DFT results

Fe5 Na1 O8 (R3m, #160) was studied in r2SCAN+U, where its mass density equals 4.65 g/cm³ and its energy relative to competing phases equals 36 meV atom⁻¹.
Fe1 H1 O2 (Fdd2, #43) was studied in r2SCAN+U, where its mass density equals 4.47 g/cm³. In the lab, Fe1 H1 O2 (α, goethite, Pnma) shows a density of 4.269 g/cm³ (at STP).
Ge1 I2 La2 (P-3m1, #164) was studied in PBE, where its mass density equals 4.86 g/cm³, its energy relative to competing phases equals -21 meV atom⁻¹ and its atomization energy per atom equals 4.27 eV per atom.
Within r2SCAN, B2 Ca1 H8 (Cm, #8) is found to have a mass density of 1.06 g/cm³, an energy relative to competing phases of 25 meV atom⁻¹ and an atomization energy per atom of 3.39 eV per atom. When B2 Ca1 H8 (phase not stated) is measured, the density is 1.069 g/cm³.
Within r2SCAN, Ag1 F6 K1 Rb2 (P2_1/c, #14) is found to have a mass density of 3.88 g/cm³, an energy relative to competing phases of -31 meV atom⁻¹ and an atomization energy per atom of 3.39 eV per atom.
Within r2SCAN, ZrMnGe (P-62m) is found to have a mass density of 7.05 g/cm³, an energy relative to competing phases of -105 meV atom⁻¹, an atomization energy per atom of 4.98 eV per atom and a density of states at the Fermi level of 0.34 per eV per atom.
BaAl2O4 (I-4) was studied in r2SCAN, where its mass density equals 3.80 g/cm³, its energy relative to competing phases equals 55 meV atom⁻¹ and its atomization energy per atom equals 6.21 eV per atom. As measured, BaAl2O4 (P63) has a density of 3.99 g/cm³.
Within r2SCAN, Nd1 Os4 Sb12 (Im-3, #204) is found to have a mass density of 9.58 g/cm³, an energy relative to competing phases of -4 meV atom⁻¹ and a density of states at the Fermi level of 0.59 per eV per atom.
Within r2SCAN+rVV10, Ba2 Bi2 Mg2 O1 (I4/mmm, #139) is found to have a mass density of 6.42 g/cm³, an energy relative to competing phases of 218 meV atom⁻¹ and an atomization energy per atom of 3.67 eV per atom.
Within r2SCAN+D4, F14 Ti2 Xe3 (P-1, #2) is found to have a mass density of 3.37 g/cm³.
Ni3 Pb2 S2 (R-3m, #166) was studied in PBE, where its mass density equals 8.43 g/cm³, its energy relative to competing phases equals 8 meV atom⁻¹, its atomization energy per atom equals 4.08 eV per atom and its density of states at the Fermi level equals 0.46 per eV per atom. In experiments on Ni3 Pb2 S2 (R-3m), the density is 8.867 g/cm³ (β, shandite, X-ray).
Within r2SCAN, Li2BaEuF6 (Fm-3m) is found to have a mass density of 5.81 g/cm³, an energy relative to competing phases of 30 meV atom⁻¹ and an atomization energy per atom of 4.99 eV per atom.
Within PBE, ordered GdMg0.5Zn0.5 (Fm-3m, #225) is found to have a mass density of 6.56 g/cm³, an energy relative to competing phases of 36 meV atom⁻¹, an atomization energy per atom of 2.69 eV per atom and a density of states at the Fermi level of 1.10 per eV per atom.
Y2CH2 (P-3m1, #164) was studied in PBE, where its mass density equals 4.56 g/cm³, its energy relative to competing phases equals 13 meV atom⁻¹, its atomization energy per atom equals 4.70 eV per atom and its density of states at the Fermi level equals 0.08 per eV per atom.
Ag2CaSiS4 (I-42m) was studied in r2SCAN+rVV10, where its mass density equals 4.13 g/cm³, its energy relative to competing phases equals 29 meV atom⁻¹ and its atomization energy per atom equals 4.16 eV per atom.
Within r2SCAN, SrMgMnBi2 (P-3m1) is found to have a mass density of 6.24 g/cm³, an energy relative to competing phases of 9 meV atom⁻¹ and an atomization energy per atom of 2.87 eV per atom.
MoCl3 (R-3c) was studied in r2SCAN+U+rVV10, where its mass density equals 3.73 g/cm³ and its energy relative to competing phases equals 66 meV atom⁻¹. Experiment gives MoCl3 (monoclinic) a density of 3.74 g/cm³ (298 K).
Within rev-vdW-DF2, Ac1 Cl2 H1 (P6_3/mmc, #194) is found to have a mass density of 5.04 g/cm³ and an energy relative to competing phases of 21 meV atom⁻¹.
Within r2SCAN+rVV10, CaPdF6 (R-3m) is found to have a mass density of 4.52 g/cm³, an energy relative to competing phases of 32 meV atom⁻¹ and an atomization energy per atom of 4.02 eV per atom. Measurements on CaPdF6 (LiSbF6 type, R-3) find a density of 3.8 g/cm³ (direct density measurement).
Within r2SCAN, Ca1 Pb2 Pt4 (I4/mcm, #140) is found to have a mass density of 13.99 g/cm³, an energy relative to competing phases of 201 meV atom⁻¹, an atomization energy per atom of 4.76 eV per atom and a density of states at the Fermi level of 0.42 per eV per atom.
Within r2SCAN, beta-Li3PO4 (Pmn2_1, #31) is found to have a mass density of 2.51 g/cm³, an energy relative to competing phases of -151 meV atom⁻¹ and an atomization energy per atom of 5.02 eV per atom. When it is measured, the density is 2.46 g/cm³ (lithiophosphate, measured specific gravity).
Ni1 S1 (F-43m, #216) was studied in r2SCAN, where its mass density equals 4.82 g/cm³, its atomization energy per atom equals 4.22 eV per atom and its density of states at the Fermi level equals 0.957 per eV per atom. Experimentally, Ni1 S1 (millerite, R3m) has a density of 5.5 g/cm³ (given as specific gravity) and a cohesive energy of 4.12 eV per atom.
Within r2SCAN, orthorhombic GdFeO3 is found to have a mass density of 7.56 g/cm³ and an atomization energy per atom of 6.20 eV per atom. Measurements on GdFeO3 (Pnma) find a density of 7.531 g/cm³ (single crystal, X-ray density, X-ray diffraction).
Li1 O3 V1 (Cmce, #64) was studied in r2SCAN+rVV10, where its mass density equals 2.64 g/cm³, its energy relative to competing phases equals 26 meV atom⁻¹ and its atomization energy per atom equals 5.55 eV per atom. As measured, Li1 O3 V1 (monoclinic, C2/c) has a density of 3.0005 g/cm³.
MnNbF8 (Cmmm) was studied in r2SCAN+U+rVV10, where its mass density equals 4.06 g/cm³ and its energy relative to competing phases equals 54 meV atom⁻¹.
Within PBE, Pt1 Re3 Ti4 (Im-3m, #229) is found to have a mass density of 12.89 g/cm³, an energy relative to competing phases of -44 meV atom⁻¹, an atomization energy per atom of 6.83 eV per atom and a density of states at the Fermi level of 0.74 per eV per atom.
Cu1 K3 O3 (P6_3/m, #176) was studied in r2SCAN, where its mass density equals 2.75 g/cm³, its energy relative to competing phases equals 31 meV atom⁻¹ and its atomization energy per atom equals 3.31 eV per atom.
Within r2SCAN, Fe4 K3 O16 P4 (P1, #1) is found to have a mass density of 2.92 g/cm³, an energy relative to competing phases of 40 meV atom⁻¹, an atomization energy per atom of 5.13 eV per atom and a density of states at the Fermi level of 0.54 per eV per atom.
KPd2O3 (R-3m) was studied in PBE, where its mass density equals 4.82 g/cm³, its energy relative to competing phases equals -73 meV atom⁻¹ and its atomization energy per atom equals 3.75 eV per atom.
Within rev-vdW-DF2, N2 Sr1 Zr1 (R-3m, #166) is found to have a mass density of 5.93 g/cm³ and an energy relative to competing phases of -94 meV atom⁻¹.
Within r2SCAN+rVV10, Cr1 Li1 O4 Rb1 (P31c, #159) is found to have a mass density of 3.10 g/cm³, an energy relative to competing phases of -5 meV atom⁻¹ and an atomization energy per atom of 4.69 eV per atom.
Be1 O6 P2 (I-42m, #121) was studied in PBE, where its mass density equals 1.92 g/cm³, its energy relative to competing phases equals -106 meV atom⁻¹ and its atomization energy per atom equals 5.57 eV per atom.